Computed values

Task: estimate the PBEsol result for P substituting for Se in HgZnSSe (space group Pmm2) (1 in 8).
Answer: a-axis length 3.983 Å, lattice parameter b 4.042 Å, cell parameter along the c axis 5.822 Å, average bond length at the dopant site (4 nearest neighbors) 2.370 Å and volumetric strain based on volume per atom -1.019 %

Q: What does PBE give for Ga4PAs2Sb (space group Pm) (under -2.4% of biaxial strain in the (001) plane (on the ordered crystal's own axes))?
A: The a-axis length is 5.659 Å, the lattice parameter b is 4.003 Å and the cell parameter along the c axis is 8.331 Å.

Task: estimate the PBE result for orthorhombic Ni$_3$Cs$_2$Se$_4$ (space group Fmmm).
Answer: a-axis length 6.259 Å, lattice parameter b 10.67 Å, cell parameter along the c axis 15.36 Å, density 4.904 g/cm³, avg. NN distance r$_{NN}$ 2.635 Å and Ni–neighbour distance averaged over the 4 closest atoms 2.347 Å

Q: What does PBE+D3(BJ) give for a Sb-for-Sn substitution in trigonal SnHfS$_4$ (space group P3m1) (with 25% antimony)?
A: The a-axis length is 3.640 Å, the cell parameter along the c axis is 11.69 Å, the average bond length at the dopant site (6 nearest neighbors) is 2.624 Å and the volumetric strain based on volume per atom is 0.406 %.

Q: What does PBE give for a Zn-for-Al substitution in tetragonal Al$_4$CuRh (space group I422) (1 out of 16)?
A: The a-axis length is 6.030 Å, the cell parameter along the c axis is 5.080 Å, the average bond length at the dopant site (15 nearest neighbors) is 2.979 Å and the volumetric strain based on volume per atom is 0.012 %.

Q: What does PBE give for a Zn-for-Mg substitution (site 2 of 2) in trigonal ordered Mg$_2$Ge$_{0.5}$Sn$_{0.5}$O$_4$ (space group P3m1) (1 out of 8)?
A: The a-axis length is 6.127 Å, the cell parameter along the c axis is 5.154 Å, the average bond length at the dopant site (6 nearest neighbors) is 2.259 Å and the volumetric strain based on volume per atom is 0.361 %.

Task: estimate the PBE result for a C-for-N substitution (next to 2 In, 3 Sc and 1 Y) in tetragonal InSc$_2$YN$_4$ (space group I-4m2) (1 out of 16).
Answer: a-axis length 4.683 Å, cell parameter along the c axis 9.384 Å, average bond length at the dopant site (6 nearest neighbors) 2.348 Å and volumetric strain based on volume per atom 0.679 %

Q: What does PBEsol give for a N-for-O substitution (next to 1 Hf and 2 Ti) in monoclinic HfGeZrTiO$_8$ (space group Pm) (with 6.25% nitrogen)?
A: The a-axis length is 4.682 Å, the lattice parameter b is 3.099 Å, the cell parameter along the c axis is 9.390 Å, the average bond length at the dopant site (3 nearest neighbors) is 2.053 Å and the volumetric strain based on volume per atom is 0.745 %.